Calculated properties

Compound, Space group, System, Theory, Remark, Result, experiment
AlB2-type scandium diboride, -, -, r2SCAN meta-GGA, -, E_form -0.9 eV atom⁻¹, "formation enthalpy -307 kJ/mol (AlB2 type, solution calorimetry)"
Cu16Zn8CoSn7Se24S8, "P1, #1", -, r2SCAN meta-GGA, -, elastic shear modulus 27 GPa; Young's modulus (Y) 71 GPa, -
Pb5Hf5O14, "P1, #1", -, r2SCAN+U+rVV10, -, E_form -2.7 eV atom⁻¹, -
mercury indium sulfide, "Fd-3m, #227", (100) slab, r2SCAN+rVV10, -, surface energy per unit area 0.6 J m-2, -
Ti2NbC2, "C2/c, #15", (131) slab, r2SCAN meta-GGA, -, surface energy per unit area 2.0 J m-2, -
lithium triniobate, "P21/c, #14", interstitial Na, the study of a defect in DD-RSH-CAM (with r2SCAN's lattice and size correction), -, DD-RSH-CAM donor ionization energy 0.94 eV; DD-RSH-CAM depth of the defect's deepest level from the nearer band edge 0.94 eV, -
MoSI, "F-43m, #216", temperature: 300, "Boltzmann equation in PET-MAD, on a structure that the potential relaxed and DFT didn't", -, "MLIP-BTE fraction of phonon thermal conductivity arising from intermode tunneling at room temperature 2.62 %; four-phonon scattering rate normalized to the total rate for heat-carrying phonons at room temperature (BTE with MLP force constants) 5.0 %; Λ50 at room temperature (phonon BTE, MLIP) 46.0 nm; phonon thermal conductivity along a at room temperature from the BTE with MLIP force constants 3.55 W/(m·K); BTE-calculated LTC along the b axis at room temperature using a machine-learning force field (MLFF) 3.55 W/(m·K); κL,c(300 K) from MLIP + phonon BTE 3.55 W/(m·K)", -
GdFe2SiC, Cmcm, "(100) surface, slab: large", r2SCAN meta-GGA, -, r²SCAN ΔE_ads(O) -1.835 eV, -
La3Pd3Al, "Cmcm, #63", (041) slab, r2SCAN meta-GGA, -, surface energy per unit area 1.0 J m-2, -
LaScSb, I4/mmm, (001) surface, r2SCAN meta-GGA, -, r²SCAN ΔE_ads(O) -2.184 eV, -
Zn15BeO16, "Cm, #8", -, r2SCANh, -, volume per atom 11 Å^3/atom, -
Ti5As3, "Pnma, #62", (011) slab, r2SCAN meta-GGA, -, surface energy per unit area 1.3 J m-2, -
PdCuZn3, "I4mm, #107", -, r2SCAN meta-GGA, -, volume per atom 13 Å^3/atom, -
CsCuO2, Cmcm, start: r²SCAN, G₀W₀@r2SCAN, -, "energy difference between the lowest direct and fundamental quasiparticle gaps (G₀W₀, r²SCAN starting point) 0.30 eV", -
In3AlAs4, P-43m, Mn on In's site, "the study of a defect (r2SCAN+rVV10, along one configuration coordinate)", -, defect emission linewidth (FWHM) at room temperature 0.21 eV; Huang-Rhys factor of the defect 6.5, -
quadruple perovskite SmCu3Fe4O12, -, (110) slab, r2SCAN meta-GGA, -, r²SCAN ΔE_ads(O) 2.094 eV; r²SCAN adsorption energy of OOH 3.63 eV; E_ads(O) − E_ads(OOH) (r²SCAN) -1.53 eV, -
PbZr2TiO8, "P2, #3", -, r2SCAN meta-GGA, -, elastic shear modulus 61 GPa; Young's modulus (Y) 161 GPa, -
Bi14MoO24, "P1, #1", Ru incorporated on the Bi sublattice, the study of a defect in HSE06 (with r2SCAN's lattice and size correction), -, HSE06 donor ionization energy 2.09 eV; defect acceptor charge transition level (CTL) relative to EV from the HSE06 hybrid functional 2.92 eV, -
Ag2CdGeTe3Se, "Cm, #8", (010) slab, r2SCAN+rVV10, perhaps lowered by a distortion, surface energy per unit area 0.5 J m-2, -
BiIn2S4, "Imma, #74", (001) slab, r2SCAN+rVV10, -, surface energy per unit area 0.3 J m-2, -
Cu2NiO4, "C2/c, #15", (110) slab, r2SCAN meta-GGA, -, surface energy per unit area 1.2 J m-2, -
Tl3AsSe3, R3m, -, DD-r2SCANH with spin-orbit coupling, -, difference between the lowest direct and fundamental band gaps (E_dir − Eg) in DD-r2SCANH 0.00 eV, -
pyrophyllite dehydroxylate (Al2Si4O11), -, -, TASK, -, calculated difference between the minimum direct gap and the fundamental gap with the TASK functional 0.00 eV, -
ordered Mg0.75Hg0.25S, "P-43m, #215", -, HSE06 hybrid DFT, -, volume per atom 23 Å^3/atom, -
PrAsO3, "P21/m, #11", -, r2SCAN+rVV10, 4f moments left out, total magnetic moment per atom 0.0 Bohr magnetons per atom, -
TiV4W, C2/m, (31-2) surface, r2SCAN meta-GGA, -, surface energy per unit area 2.6 J m-2, -
stannite-type Cu2HgGeTe4, -, -, HSEsol, -, volume per atom 28 Å^3/atom, -
bismuth dioxide, "C2/c, #15", (111) slab, "HSE06, as a correction to r2SCAN+rVV10", a learned potential puts a cut that couldn't be used 0.07 J/m² lower, IP (HSE06) 8.27 eV; depth of the HSE06 conduction band minimum below the vacuum level 5.69 eV, -
V3C, C2221, -, r2SCAN meta-GGA, -, E_form -0.4 eV atom⁻¹, -
TiV3C, Pnma, compare: elements, RPBE, -, volume calculated with the RPBE functional 12.43 Å^3/atom; formation energy computed using the RPBE functional -0.253 eV atom⁻¹, -
LaCu, "Pnma, #62", -, r2SCAN meta-GGA, -, elastic shear modulus 13 GPa; Young's modulus (Y) 36 GPa, -
ScInTe3, "R3m, #160", -, r2SCAN+rVV10, -, bulk modulus K 30 GPa, -